Computed values

Crystal; Symmetry; Case; Theory; Hole mass (harmonic mean over directions) [m_e]
CsKAgBiI4Br2; I-4m2; -; GGA-PBEsol; 0.305
ordered SnS1.4Se0.6; Cm; isolated sheet, 2-layer stack; PBE+D3(BJ); 0.362